| Crystal | Method | Remark | Γ_edge per path for hops along the step foot at 25 °C [s⁻¹] | Γ_edge per path for hops along the step foot at 100 °C [s⁻¹] | Γ_edge per path for hops along the step foot at 250 °C [s⁻¹] | Γ_edge per path for hops along the step foot at 400 °C [s⁻¹] |
|---|---|---|---|---|---|---|
| Nb monomer at a close-packed step on Ta(110) | transition-state theory on RPBE with PBEsol's prefactor | the same calculation in r2SCAN+rVV10 missed its lab check on barriers | 37000 | 1.4e+06 | 8.5e+07 | 8.4e+08 |
| a single Pd adatom at a close-packed step of fcc Co(100) | transition-state theory on r2SCAN+rVV10 with RPBE's prefactor | this method missed its lab check on barriers | 6.4e+07 | 5.4e+08 | 6e+09 | 2.3e+10 |